Simulation summary

hydroxylated monoclinic HfO2(001), with 7.6 bridging OH per nm², C atom (in C3H8HfN; bonded to 3 H and C) of the adsorbed product of the step O-H* + (O)2Hf(NEtMe)2* → (O)3Hf(NEtMe)* + HNEtMe (earlier: Hf(NEtMe)4 binds at O-H and loses NEtMe as HNEtMe, then the grafted group loses NEtMe as HNEtMe to another O-H), coverage 0.95 per nm² by r2SCAN ΔSCF on r2SCAN+rVV10 geometries (remark: its lab check passed, but had no case like this; the product may have lower forms) => C 1s core ionization energy (relative to the vacuum level of the surface with no adsorbate, calibrated using one experimental peak) 290.02 eV
(V_N + O) near the interface of GaN(0001) with overlying Al2SiO5, interface 1 (Al2SiO5 on Ga-polar GaN(0001)), 1.5 Å into the GaN by r²SCAN (remark: one site in one model; the defect moves or rebonds away from this site; not checked against measurements) => binding energy Eb referenced to an isolated O atom, positive for a bound state, with the defect charge unchanged at +1 7.59 eV, O binding energy Eb (free-atom reference, positive if bound, EF at the GaN CBM) 7.59 eV
bare GaAs(110) slab, etch step CH2F2(g) → CH2F (on 1 As) + F (on 1 Ga) (CH2F2 breaking its C-F bond), simulation cell of 1.35 nm² by RPBE//r2SCAN+rVV10 (remark: not checked against measurements) => adsorption energy of the pre-reaction complex (negative if exothermic) 0.12 eV, ΔE (separated reactants → product) -0.36 eV
InGaZnO4 (amorphous), Ga atom (bonded to 5 O; 3.45 Å from the defect) at an O vacancy with one H 4.1 Å away (charge -1; as H on metal; the missing O was bonded to 2 Ga and 1 Zn; the metals nearest to the vacant site are In at 2.0 Å, In at 2.1 Å, In at 2.4 Å, Ga at 2.8 Å and Ga at 3.5 Å) by LAK on r2SCAN geometries (remark: such values missed their lab check; a learned potential made the glass; it may ionize in a larger cell; metals trap two of the electrons, and in HSE06 such forms are almost never as stable as charge +1) => C_Q(⁷¹Ga) -13.4 MHz
bare (100) surface of TiC, ordered monolayer of the phosphonic acid C8H19O3P (R-PO(OH)2 → RPO3H* + ½ H2, R = octyl), Γ = 3.57 molecules nm⁻², 1/cell by optB88-vdW on rev-vdW-DF2 geometries (remark: not checked against measurements) => energy of reaction per attached molecule starting from the unfunctionalised substrate and the gas (negative if downhill) -2.85 eV
GaSb (F-43m), Te on Sb's site at the Sb core of the 90° Shockley partial, Burgers vector 1/6⟨112⟩, line along ⟨110⟩, glide plane (111), core structure: glide set, with the double-period reconstruction, one defect per 17.3 Å of line by HSE06 on r2SCAN geometries (remark: the same calculation in r2SCAN missed its lab check in Si; includes the potential of a charged line, which depends on the cell; an electronic state is unsure) => defect–dislocation binding energy at EF = EV + 0.1 eV, positive for attraction -0.06 eV, defect–dislocation binding energy at EF = EV + 0.58 eV, positive for attraction 1.03 eV
β-ZrF4(100) plus one ZrF4 formula unit, ligand transfer F* + Sn(acac)2 → acac* + SnF(acac), which hands acac to the added Zr atom (originally bonded to 6 F), surface area of 1.54 nm² per cell by r2SCAN+rVV10 (remark: the product has a lower form) => d(O-Zr) in the product for the intended bond 2.91 Å
In-Ga-Zn oxide (amorphous, 10:1:1 metal atomic ratio), In atom (bonded to 6 O; 3.78 Å from the defect) at interstitial H (charge -1; as a hydroxyl; nearest metals In at 2.7 Å, In at 2.8 Å, In at 2.8 Å, In at 3.0 Å and In at 3.0 Å) by LAK on r2SCAN geometries (remark: such values missed their lab check, which had only other elements; a learned potential made the glass; metals trap two of the electrons, and in HSE06 such forms are almost never as stable as charge +1; includes a lasting rearrangement of the glass) => ¹¹⁵In nuclear quadrupole coupling constant (C_Q) 356 MHz
zinc-blende-structure ZnS(110), clean, etch step *ZnF + HF(g) → *ZnF-F + H (on 1 S) (HF splitting its H-F bond; once the site has reacted with 1 HF), surface area of 1.22 nm² per cell by r2SCAN+rVV10 (remark: not checked against measurements; a barrierless path may exist; a higher saddle may lie on the way; the saddle covers only a later part of the step; the saddle covers only part of the step) => reverse barrier 0.29 eV
Al adatom on a freestanding SnO monolayer by r2SCAN+rVV10+SOC (remark: the same atoms are lower as another defect; such values missed their lab check) => charge-state transition level (0/1-) referenced to the VBM 2.48 eV, charge-state transition level (0/1-) under the CBM 0.93 eV, (0/-1) charge transition level relative to the vacuum level -3.38 eV
freestanding Hf0.5Zr0.5O2 membrane with (101) faces and 6 cation layers, derived from the tetragonal P42/nmc polymorph, indexed on a 3.6 × 3.6 × 5.2 Å cell, Hf and Zr in alternate planes, 1×2 cell, bare, doped with 1 Si for Hf per 90 Å² cell, dopants in the second cation layer at the face with the lower vacuum level before doping by LDA on r2SCAN+rVV10 geometries (remark: not checked against measurements) => energy to dissolve Si, consuming low cristobalite and producing monoclinic HfO2 0.583 eV per Si, doping-induced change in the vacuum-level step (face with the higher undoped vacuum level minus face with the lower) 0.18 eV
Hg on Al sites at the Σ9 (221)[1-10] STGB in fcc Al, 0.48 nm² of GB area per Hg atom, stretched perpendicular to the GB plane at 0 K, in-plane lattice parameters fixed, bicrystal of 80 sites, 5.6 Å minimum width, GBs 14 Å apart, strain measured from the undoped bicrystal length, tension taken as positive by PBEsol => stress along the loading direction at 0% strain -0.4 GPa, stress along the loading direction at 3% strain 2.6 GPa, stress along the loading direction at 6% strain 4.6 GPa, stress along the loading direction at 9% strain 6.2 GPa, stress along the loading direction at 12% strain 7.1 GPa, stress along the loading direction at 15% strain 7.5 GPa
wurtzite GaN (P63mc), Mn on Ga's site, charge +2, 2 unpaired electrons, no free-carrier scattering, 1e20 defects/cm³, averaged over directions by PBEsol (partly with r2SCAN force constants) + T-matrix and Boltzmann transport (remark: the same calculation in r2SCAN missed its lab check on dopants that give free carriers; leaves out scattering by the defect's spin or reorientation; the change in the bonds probably reaches beyond the atoms calculated; from a small supercell, whose images affect the defect strongly) => lattice thermal conductivity at 300 K with defect scattering from the mass difference only 206 W/m-K
gas-phase protolysis YCp3 + HI → YCp2I + CpH by PBE0-D3(BJ)//ωB97X-D3(BJ) (remark: the same calculation in ωB97M-V missed its lab check on transition metals' reaction enthalpies) => ΔH_rxn at 298 K -54.0 kJ mol⁻¹
amorphous Ga-Zn oxide (Ga:Zn = 5:1), O atom (bonded to 3 Ga; 3.29 Å from the defect) at an O vacancy holding one H (charge +1; as H on metal; the missing O was bonded to 3 Ga; nearest metals Ga at 1.6 Å, Ga at 1.9 Å, Ga at 2.3 Å, Ga at 3.2 Å and Ga at 3.6 Å) by r²SCAN (remark: not checked against measurements; a learned potential made the glass; includes a lasting rearrangement of the glass; without the cell's charged background, about 0.2 eV higher per unit of positive charge; with the core hole its sign may differ) => O 1s BE shift (initial state only) vs. mean O BE of the defect-free film -0.28 eV, defect-induced initial-state shift in the O 1s binding energy of the same atom -0.23 eV
RhAl (Pm-3m), W on Al's site by PBEsol on r2SCAN geometries (remark: not checked against measurements) => solution energy of W relative to bulk W and bulk Al 3.76 eV
product complex of the gas-phase protolysis Pt(MeCp)(CH3)3 + PH3 → Pt(CH3)3(PH2) + MeCpH, singlet; MeCpH: 1-methylcyclopentadiene by ωB97X-D3(BJ) => scissile Pt–C bond distance 2.25 Å, Mayer bond index of the Pt-C bond that the reaction cleaves 0.90, scissile H–P bond distance 2.50 Å, Mayer bond index of the H-P bond that the reaction cleaves 0.03, Pt–P distance (bond formed in the reaction) 2.39 Å, Mayer bond order of the Pt–P bond formed in the reaction 0.82
dissociation step *CH2NN → *CH2 + *N2 on the (111) facet of Pt by RPBE//rev-vdW-DF2 => intrinsic activation energy of the surface step, from the adsorbed reactant 0.40 eV
near-interface Ga vacancy in a pseudomorphic Al0.5Ga0.5N/GaN(0001) heterostructure, 3.5 Å into the Al0.5Ga0.5N from interface 2, the N face, (000-1), of GaN against Al0.5Ga0.5N, at a site bonded to 4 N, Fermi level at the VBM of GaN, against α-Ga by HISS (remark: one site in one model; a broken-symmetry spin state; a hybrid's energy for a metal is a doubtful reference; not checked against measurements) => E_f (q = +1) 6.85 eV
gas-phase reaction between SiHCl3 and GeH2 yielding the insertion product GeH3SiCl3 by transition-state theory with Eckart tunneling on PW6B95-D3(BJ)//ωB97X-D3(BJ) (remark: the same calculation in ωB97M-V missed its lab check on rates; a lower saddle may exist; overstated, as the saddle lies below the reactants; may be far slower at low pressure) => common logarithm of the high-pressure limiting rate coefficient in cm³ molecule⁻¹ s⁻¹ at 100 °C -11.9, common logarithm of the high-pressure limiting rate coefficient in cm³ molecule⁻¹ s⁻¹ at 200 °C -12.2, common logarithm of the high-pressure limiting rate coefficient in cm³ molecule⁻¹ s⁻¹ at 300 °C -12.5, common logarithm of the high-pressure limiting rate coefficient in cm³ molecule⁻¹ s⁻¹ at 400 °C -12.6
amorphous Ga-Zn-O with Ga:Zn = 1:2, O atom (bonded to 1 Ga and 3 Zn; 3.04 Å from the defect) at interstitial H (charge +1; as a hydroxyl; nearest metals Ga at 2.4 Å, Zn at 2.5 Å, Zn at 2.6 Å, Zn at 2.8 Å and Ga at 2.9 Å) by HSE06 on r2SCAN geometries (remark: such values missed their lab check; a learned potential made the glass; includes a lasting rearrangement of the glass; the sign means little, as η is near 1) => nuclear quadrupole coupling constant C_Q of ¹⁷O -2.40 MHz
amorphous In-Ga-O with In:Ga = 1:1, Ga atom (neighbours O at 1.80, 1.83, 1.84 and 2.00 Å; nearest metal Ga at 2.77 Å; 2.45 Å from the defect) at an O vacancy (charge +2; the missing O was bonded to 1 In and 2 Ga; nearest metals In at 2.2 Å, Ga at 2.4 Å, Ga at 2.8 Å, In at 2.9 Å and In at 3.4 Å) by r²SCAN (remark: such values missed their lab check; a learned potential made the glass; includes a lasting rearrangement of the glass) => C_Q(⁷¹Ga) 35.2 MHz, ηQ 0.20
the reaction HCl* → Cl* + H* on Si-terminated IrSi(011) (axes b < a < c) precovered with 8.9 Cl per nm², 1.57 nm² cell by optB88-vdW//rev-vdW-DF2 (remark: the same calculation in rev-vdW-DF2 missed its lab check on clean surfaces' barriers; any barrier to entering the layer is left out) => apparent activation barrier, referenced to the gas-phase reactant 0.08 eV
In-Ga-Zn oxide (amorphous, 3:1:1 metal atomic ratio), O atom (bonded to 2 In and 1 Zn; 3.08 Å from the defect) at an O vacancy with one H 2.8 Å away (charge -1; as H on metal; the missing O was bonded to 3 In and 1 Ga; the metals nearest to the vacant site are Ga at 1.4 Å, In at 2.0 Å, In at 2.5 Å, In at 3.6 Å and Ga at 3.9 Å) by LAK on r2SCAN geometries (remark: such values missed their lab check; a learned potential made the glass; metals trap two of the electrons, and in HSE06 such forms are almost never as stable as charge +1) => nuclear quadrupole coupling constant C_Q of ¹⁷O 4.45 MHz
tantalum disilicide (P6222, no. 180), nitrogen trapped by the silicon vacancy, N coordinated by 1 Si and 2 Ta, vacancy formation energy included, N from NH3 releasing H2, removed Si referenced to elemental Si by r²SCAN (remark: not checked against measurements) => energy of solution ΔE_sol (ZPE not included) 3.53 eV, dissolution energy including zero-point vibrational energy 3.10 eV
Pca2₁ Hf0.25Zr0.75O2 with 3.12% Si on the cation sites, no applied stress, Zr24Hf7SiO64 quasirandom supercell (one configuration), homogeneous reversal via polar-spacer layer interchange by PBEsol (remark: not checked against measurements; another path to the same state is lower) => activation barrier for ferroelectric switching 77.3 meV per formula unit
amorphous Al2O3 on amorphous InGa3Zn2O8, O atom (bonded to 2 Al at 1.73 to 1.75 Å with an angle of 98°; 1.6 Å from the defect's centre; 2.7 Å into the amorphous Al2O3 from the interface) at an O vacancy (charge +2; 1.2 Å into the amorphous Al2O3 from the interface) in a stack by PBEsol ΔSCF on HSE06 geometries (remark: atoms' shifts narrowly missed their lab check; one small model of the interface; includes a wider rearrangement of the stack; atoms move off their sites) => O 1s core-level shift with respect to the mean binding energy in the interior of a-Al2O3 without the defect -0.78 eV, initial-state contribution to the O 1s core-level shift relative to the mean line position inside defect-free amorphous Al2O3 -0.55 eV, core-hole screening part of the oxygen 1s XPS peak shift from the mean position inside the defect-free amorphous Al2O3 layer -0.23 eV
a Si dangling bond (backed by two O and one Si) with added CH3 near the interface of SiO2 on Si(001) (model 2), 0.9 Å into the amorphous SiO2 from interface 1 by r²SCAN (remark: one site in one model; the defect moves or rebonds away from this site; the site was built around H, so may be tight; a lower structure may be missing; its depth differs with its charge; not checked against measurements) => binding energy (positive if bound) relative to a free CH3 radical, Fermi level at the VBM of Si 1.90 eV, CH3-radical binding energy, positive if bound, Fermi level at the gap center of Si 2.28 eV, CH3 binding energy vs. the free radical, positive when bound, EF at the Si CBM 2.66 eV
bare C54-TiSi2(001), C atom (bonded to 2 H, N and C; one of 4 alike) of intact adsorbed Hf(NEtMe)4, coverage 0.64 per nm² by r2SCAN on r2SCAN+rVV10 geometries (remark: the thin slab distorts; the surface is metastable, as it has a lower form; the hole is probably overscreened in this small cell; a charge-transfer final state, so the main line may lie higher) => Bader atomic charge q(C) in the core-hole final state, hole charge counted -0.71 e, Bader electron gain ΔN of the adsorbate in response to core ionization (overestimates the transferred charge) 0.58
intermediate 2 of the aqueous MoO2(OH)-OMoO2OH + H3PO4 reaction (Mo-O bond breaking, cluster model of MoO3), 4 further explicit waters, etchant at 1 mol/L, a path on which the metal first binds the new group; at this point: with the bond whole and a new group other than water on the metal by B3LYP-D4/C-PCM => Mo(central)–O(leaving) bond length 2.341 Å
monoclinic gallium sesquioxide, Ge-H pair (Ge_Ga–H_i), q = 0, 4-fold coordinated Ga site, host Ga–O bond lengths 1.84–1.87 Å by r²SCAN (remark: such values missed their lab check) => initial-state O 1s core-level binding-energy shift relative to the perfect crystal (single atom 1.9 Å from the defect center, lower value of the 2 inequivalent sites at that distance) 0.03 eV, oxygen 1s initial-state chemical shift in binding energy, referenced to the perfect lattice and averaged over the 2 atoms in the higher-valued of 2 distinct sets lying 1.9 Å from the centre of the defect 0.10 eV, initial-state O 1s core-level binding-energy shift relative to the perfect crystal (single atom 2.6 Å from the defect center, lower value of the 2 inequivalent sites at that distance) -0.09 eV, initial-state chemical shift of the oxygen 1s binding energy, referenced to the perfect lattice, for the atom with the higher value of 2 distinct kinds lying 2.6 Å from the centre of the defect 0.35 eV, initial-state O 1s core-level binding-energy shift relative to the perfect crystal (single atom 2.8 Å from the defect center, lower value of the 2 inequivalent sites at that distance) -0.17 eV, initial-state chemical shift of the oxygen 1s binding energy, referenced to the perfect lattice, for the atom with the higher value of 2 distinct kinds lying 2.8 Å from the centre of the defect -0.08 eV
amorphous In-Ga-Zn oxide (In:Ga:Zn = 2:3:1), O atom (neighbours Ga at 1.89 Å (which has 5 O), Zn at 1.99 Å (5 O), In at 2.07 Å (3 O); 2.92 Å from the defect) at an O vacancy holding one H (charge 0; as H on metal; the missing O was bonded to 1 In and 2 Ga; nearest metals Ga at 1.8 Å, Ga at 2.0 Å, In at 2.5 Å, In at 2.6 Å and Ga at 3.5 Å) by r²SCAN (remark: not checked against measurements; a learned potential made the glass; it may ionize in a larger cell; this form is never the stable one in HSE06) => isotropic component of the ¹⁷O hyperfine tensor -60.3 MHz, smallest-magnitude ¹⁷O A-tensor principal component -53.5 MHz, principal value of A(¹⁷O) with the second-largest magnitude -54.3 MHz, ¹⁷O hyperfine principal value (largest in magnitude) -73.1 MHz